Task: estimate the DD-PBE0 on HSE06 geometries result for a pair made of substitutional zinc and substitutional zinc in diamond cubic elemental silicon (charge +1, spin 1/2, about C2h symmetry, nucleus: Si with 4 Si at 2.34 to 2.36 Å, 2.34 Å from the atom with the most spin, mean of 4 alike) (remark: probably depends on the cell's size; sensitive to the k-mesh).
Answer: spin-up minus spin-down electron count in the atom's Voronoi cell 0.011 electrons

Task: estimate the HSE06 on r2SCAN geometries result for an O atom (neighbours Ga at 1.86 Å (which has 4 O), Ga at 1.89 Å (3 O), Ga at 1.90 Å (5 O); 2.91 Å from the defect) at an O vacancy holding one H (charge 0; as H on metal; the missing O was bonded to 3 Ga; nearest metals Ga at 1.7 Å, Ga at 1.8 Å, Ga at 1.9 Å, Ga at 3.3 Å and Ga at 3.3 Å) in amorphous Ga2O3 (remark: a learned potential made the glass; this form is never the stable one in HSE06).
Answer: s-orbital spin population in the atom's PAW sphere 0.006 electrons and atomic p spin population (PAW sphere) 0.041 electrons